According to PET-MAD-S 1.6 (machine-learned potential), a neutral Be_i center in BeZn6S4Te3 (Cm) (28-atom supercell, referenced to the pure elements) has a defect formation energy of 2.58 eV.
At the r²SCAN level, a neutral V_Os center in strontium titanium osmium oxide (Sr2TiOsO6) (Fm-3m) (40-atom supercell, referenced to the pure elements) (remark: doubtful) shows a defect formation energy of 3.21 eV.
According to HSE06, the (0 1 0) facet of WSi2C3 (Imm2) (4.8 Å thick film) has a theoretical VBM–CBM gap of 0.00 eV.
At the HSE06 level, the (100) surface of YAu2Al2 (I4/mmm) (8.2 Å film) shows a WF of 4.18 eV.
At the r²SCAN level, a 2D sheet of WReS3Se (Cm) (1L) shows a density of states within about 0.2 eV of the Fermi energy of 0.504 states/eV per atom.
At the PBEsol level, Ir substituting for Ta in Ba3SrTa2O9 (P-3m1) (1 in 4) shows a total spin moment per cell of 2 Bohr magnetons and a maximum spin magnetic moment on a single atom of 0.866 Bohr magnetons.
According to PBEsol, a (100) film of RhPt2Zn (about 8 Å thick ({110} on the underlying tetragonal axes), with Ir for the outermost Pt) has a WF of 5.29 eV.
According to r²SCAN, a neutral He_i center in WCr4Al intermetallic (F-43m) (24-atom supercell) has a maximum host-atom displacement of 0.316 Å.
At the mTASK level, a neutral Ag vacancy (11-fold site) in Ag5ZnIn (P4/mmm) (28-atom cell) shows a density of states within about 0.4 eV of the Fermi energy of 0.299 states/eV per atom.
According to HSE06, a neutral V_La center in LaLuCu2O2Se2 (P4mm) (32-atom supercell, referenced to the pure elements) (remark: doubtful: it includes the strain energy of another functional's geometry) has a defect formation energy of 9.93 eV.
At the PBEsol level, the (0 0 1) facet of Ta2Nb9 intermetallic (C2/m) (12.4 Å thick film) shows a density of states within about 0.2 eV of the Fermi energy of 1.278 states/eV per atom.
According to HSE06, the (11-20) surface of KIrS2 (P-3m1) (11.0 Å film) has a theoretical direct gap E_g,dir of 1.390 eV.